- elementary step CHCHCHCHCHO* + O* → CHCHCHCCHO* + OH* on Cu(111): RPBE//rev-vdW-DF2 (remark: not checked against measurements) reaction energy (each species adsorbed separately) -0.20 eV
- surface reaction IrCl(CO)<sub>3</sub>(ads) + H(ads) → Ir(CO)<sub>3</sub>(ads) + HCl(ads) on Al/Ir-terminated IrAl(110): RPBE//rev-vdW-DF2 (remark: this method puts whole depositions too far uphill) reaction energy (each species adsorbed separately) 0.31 eV